Computed values

Y3GaC (Pm-3m)
functional: r2SCAN+rVV10
mean atomic volume: 23 Å³ per atom

AgBi5Nb4O18 (Cm)
functional: r2SCAN meta-GGA
D_calc: 7.87 g/cm³
formation energy ΔEcp relative to the most competing phases: 9 meV per atom
E_coh per atom: 5.32 eV per atom

Pd5InAs (P4/mmm), (112) slab
functional: RPBE
remark: on (112), nearest to Pd
activation barrier Ea for H2S(ads) dissociation calculated with the RPBE functional: 0.16 eV
transition-state energy ETS for dissociative adsorption of H2S with the RPBE functional: -0.20 eV
DFT-RPBE energy of side-by-side H2S dissociation products: -0.66 eV

YTaC2 (R-3m)
functional: r2SCAN+rVV10
ΔHf: -0.7 eV per atom

Sc3GeTe2 (Fddd)
functional: r2SCAN+rVV10
ΔHf: -1.3 eV per atom

GeV4Te8 (F-43m), (311) slab
functional: r2SCAN meta-GGA
surface energy γ: 0.4 J/m2

barium pyrovanadate (P-1), Sn substitutional on vanadium
functional: the study of a defect (r2SCAN, along one configuration coordinate)
defect luminescence FWHM at room temperature: 0.54 eV
Huang–Rhys parameter S of the defect center: 18.5

Ni16Ti7SbO32 (P-43m)
functional: DFT (PBEsol)
total magnetic moment per atom: 0.0 μB per atom